Computed values

Within RPBE//rev-vdW-DF2, the reaction CH3OH* → CH3O* + H* on Mo(110) is found to have an activation barrier from the adsorbed reactant of 0.41 eV and an energy of the transition state relative to the gas-phase reactant of 0.13 eV.
Within LAK on r²SCAN geometries, an O atom (bonded to 3 In and 1 Ga; 2.99 Å from the defect) at an O vacancy (charge 0; the missing O was bonded to 3 In and 1 Zn; nearest metals Zn at 1.7 Å, In at 2.1 Å, In at 2.1 Å, In at 2.6 Å and In at 3.5 Å) in amorphous In-Ga-Zn oxide (In:Ga:Zn = 2:1:1) (remark: such values missed their lab check; a learned potential made the glass) is found to have a quadrupole coupling C_Q of ¹⁷O of -2.57 MHz.
Within B2GP-PLYP-D3(BJ)//ωB97X-D3(BJ), the gas-phase dissociative electron attachment e⁻ + Si(GeH3)Cl3 → Si(GeH3)Cl2⁻ + Cl (remark: not checked against measurements) is found to have a thermochemical threshold energy at 0 K of 2.06 eV.
A regular Hf atom (as a self-trapping site) (charge -1; spin moment 1 μB; 2.0 Å into the amorphous HfO2 from the interface; nearest its centre are Hf at 0.0 Å, O at 2.1 Å and O at 2.1 Å) in a stack of HfO2 on SiO2 (both amorphous) was studied in PBEsol on HSE06 geometries (remark: atoms' shifts narrowly missed their lab check; one small model of the interface; includes a wider rearrangement of the stack), where its initial-state Hf 4f binding-energy shift caused by the defect (one atom 0.0 Å from the defect's centre) equals -0.39 eV, its initial-state O 1s binding-energy shift caused by the defect (one atom 2.1 Å from the defect's centre, the 3rd highest in value of 3 sorts there) equals -0.41 eV, its initial-state O 1s binding-energy shift caused by the defect (one atom 2.1 Å from the defect's centre, the 2nd highest in value of 3 sorts there) equals -0.32 eV, its initial-state O 1s binding-energy shift caused by the defect (one atom 2.1 Å from the defect's centre, the highest in value of 3 sorts there) equals -0.08 eV, its initial-state O 1s binding-energy shift caused by the defect (one atom 2.2 Å from the defect's centre, the lower in value of 2 sorts there) equals -0.22 eV and its initial-state O 1s binding-energy shift caused by the defect (one atom 2.2 Å from the defect's centre, the higher in value of 2 sorts there) equals 0.59 eV.
substitutional B on Si sites at the (110) twin boundary of MnP-type NiSi (substituting for Si 3.3 Å from the boundary plane, one solute atom per 0.68 nm²) was studied in r2SCAN meta-GGA (remark: not checked against measurements), where its segregation energy from a substitutional site in bulk NiSi (negative if bound) equals -0.04 eV.
O-site Cl in amorphous In-Ga mixed oxide ([In]:[Ga] = 2:1) (at an O site originally bonded to In at 2.08 Å, In at 2.14 Å, In at 2.15 Å, In at 2.40 Å) was studied in r2SCAN meta-GGA (remark: a learned potential made the glass; not checked against measurements; one site in one model; includes a lasting rearrangement of the glass), where its transition level below conduction band (+1/-1) equals -1.01 eV.
gaseous Co(NH3) (name: amminecobalt) was studied in ωB97M-V//ωB97X-D3(BJ) (remark: not checked against measurements; a ground state's spin is unsure; an electronic state is unsure), where its adiabatic ionization energy equals 5.82 eV.
the gas-phase dissociative ionization e⁻ + GeCl2(C2H4) → GeCl(C2H4)⁺ + Cl + 2 e⁻ was studied in CCSD(T)//ωB97X-D3(BJ) (remark: not checked against measurements), where its thermochemical threshold energy at 0 K equals 10.72 eV.
An O atom (bonded to 2 In and 1 Zn; 2.08 Å from the defect) at an O vacancy holding one H (charge -1; as H on metal; the missing O was bonded to 1 In and 2 Zn; nearest metals In at 1.7 Å, Zn at 1.8 Å, Zn at 1.9 Å, Zn at 2.5 Å and Zn at 3.2 Å) in low-density a-InGaZnO4 (ρ = 5.24 g/cm³) was studied in r2SCAN meta-GGA (remark: such values missed their lab check; a learned potential made the glass; metals trap two of the electrons, and in HSE06 such forms are almost never as stable as charge +1), where its quadrupole coupling C_Q of ¹⁷O equals 2.96 MHz and its field-gradient asymmetry η equals 0.71.
Within B2GP-PLYP-D3(BJ)//ωB97X-D3(BJ), the gas-phase dissociative electron attachment e⁻ + ZnMe(NHtBu) → Zn(NHtBu)⁻ + CH3 (remark: not checked against measurements) is found to have a thermochemical threshold energy at 0 K of 1.94 eV.
Within LAK on r²SCAN geometries, a Zn atom (bonded to 4 O; to 5 O without the defect; 2.61 Å from the defect) at an O vacancy (charge 0; the missing O was bonded to 2 In and 2 Zn; nearest metals In at 1.4 Å, Zn at 2.2 Å, Zn at 2.6 Å, Zn at 2.6 Å and In at 2.7 Å) in amorphous oxide with a metal composition of In:Ga:Zn = 5:1:6 (remark: such values missed their lab check; a learned potential made the glass) is found to have a quadrupole coupling C_Q of ⁶⁷Zn of 36.3 MHz.
Within HSE06 hybrid DFT, a Si dangling bond (backed by three Si, a centre of the Pb family) near the interface of HfO2/SiO2/Si(110) (0.9 Å into the Si from interface 1, the upper (110) face of Si against SiO2) (remark: one site in one model; this method missed its lab check) is found to have an isotropic Si-29 hyperfine coupling of the atom with the most spin (charge state 0) of -245.7 MHz.
Within HSE06 hybrid DFT, wurtzite GaN with 2.08% B on the cation sublattice (stress-free, one quasi-random Ga47BN48 cell) (remark: this method missed its lab check) is found to have a calculated band gap (counting any defect levels) of 3.28 eV.
O-site Cl in amorphous In-Ga mixed oxide ([In]:[Ga] = 3:1) (at an O site originally bonded to Ga at 1.81 Å, Ga at 1.99 Å, In at 2.10 Å) was studied in HSE06 (relaxed in HSE06) (remark: a learned potential made the glass; not checked against measurements; one site in one model), where its reaction energy of filling the O vacancy (negative if favourable) (from ½Cl2, charge 0 when empty and +1 when filled, Fermi level at the conduction band minimum) equals -0.93 eV and its reaction energy of filling the O vacancy (negative if favourable) (from ½Cl2, charge +2 when empty and +1 when filled, Fermi level at the conduction band minimum) equals -0.73 eV.
An S atom (bonded to H and C, and to Co of the surface) of intact adsorbed MeSH on bare CoSi2(111), ending in a Si-Co-Si trilayer (coverage 0.91 per nm²) was studied in r²SCAN ΔSCF on r²SCAN+rVV10 geometries (remark: its lab check passed, but had no case like this), where its core-level S 2p3/2 binding energy (from the Fermi level, calibrated to one measured line) equals 163.68 eV.
Within HSE06-D3(BJ)//r²SCAN+rVV10, the reaction O-H* + Hf(MeCp)2Me2 → O-Hf(MeCp)Me2* + MeCpH (Hf(MeCp)2Me2 = dimethylbis(methylcyclopentadienyl)hafnium) on amorphous SiO2 with 4.1 OH per nm² (1.45 nm² cell) (remark: r2SCAN+rVV10 missed its lab check on barriers; one patch of a glass that a learned potential made; the saddle may be that of another motion; the slab has a lower form) is found to have an activation barrier (from the adsorbed state) of 1.39 eV and a transition-state energy (relative to the separated reactants) of 0.17 eV.
the reaction TiClBr(g) → TiCl(g) + Br(g) was studied in PBE0-D3(BJ)//ωB97X-D3(BJ) (remark: not checked against measurements), where its bond dissociation energy at 0 K equals 4.31 eV.
Within r²SCAN-D4/SMD//B3LYP-D4 with 12 explicit outer waters, the aqueous equilibrium [AuCl2(H2O)2]⁺ ⇌ [AuCl2(OH)(H2O)] + H⁺ (remark: the same calculation in ωB97M-V/SMD missed its lab check; the method's mean absolute error on like measurements is 2.6 log units) is found to have a pKa at 25 °C of -1.7.
Within r2SCAN meta-GGA, a Ga atom (bonded to 4 O; 3.85 Å from the defect) at interstitial H (charge -1; as H on metal; nearest metals In at 1.8 Å, Ga at 1.9 Å, Ga at 3.2 Å, In at 3.3 Å and Ga at 3.7 Å) in amorphous In-Ga-O with In:Ga = 1:2 (remark: such values missed their lab check; a learned potential made the glass; usually not the lowest form at this charge) is found to have a quadrupole coupling C_Q of ⁷¹Ga of -15.2 MHz and a field-gradient asymmetry η of 0.35.
Pca2₁ HfO2 with 3.12% Mg on cation sites, compensated by vacancies on 1.56% of O sites (clamped to the polar phase's (111) plane at -3% biaxial strain, in its own lowest orientation, one quasi-random Hf31MgO63 cell) was studied in r2SCAN meta-GGA (remark: not checked against measurements), where its energy relative to the polar Pca21 film equals 0.0 meV per formula unit.
A tantalum substitutional in diamond cubic silicon (charge 0, spin 1/2, about D2d symmetry, nucleus: Si with 4 Si at 2.35 to 2.36 Å, 3.9 Å from the atom with the most spin, mean of 8 alike) was studied in PBEsol on HSE06 geometries, where its net spin on the atom (in its Voronoi cell) equals 0.013 electrons.
A Si atom (in Cl2HSi; bonded to H and 2 Cl, and to 3 Cu of the surface) of reacted SiHCl3 (split into Cl2HSi (on Cu) and Cl (on Cu)) on bare Cu(111) (coverage 1.14 per nm²) was studied in RPBE ΔSCF on r²SCAN+rVV10 geometries (remark: its lab check passed, but had no case like this; other products may be lower), where its core-level Si 2p3/2 binding energy (from the Fermi level, calibrated to one measured line) equals 100.80 eV.
A substitutional tin impurity at the arsenic site in cubic boron arsenide (space group F-43m) (charge -1, no free-carrier scattering, 1e20 defects/cm³) was studied in PBEsol (partly with r²SCAN force constants) + T-matrix and Boltzmann transport (remark: the same calculation in r2SCAN missed its lab check on dopants that give free carriers), where its lattice thermal conductivity at 300 K (free paths limited by boundaries to 20 nm) equals 19.5 W/(m K), its lattice thermal conductivity at 300 K (free paths limited by boundaries to 100 nm) equals 55.9 W/(m K) and its lattice thermal conductivity at 300 K (free paths limited by boundaries to 1000 nm) equals 117 W/(m K).
Within transition-state theory on rev-vdW-DF2//r²SCAN+rVV10, SiH2I2 adsorbed on a full inhibitor layer of butanethiol (bound by BuSH → C4H9* + S* + ½ H2; 2.7 per nm²) on W(110) (clean surface) (1.48 nm² cell, gas at 10 Pa) (remark: not checked against measurements; with estimated vibrations) is found to have a log10 of the equilibrium fractional coverage by the intact molecule, ignoring reactions (400 °C) of -9.8.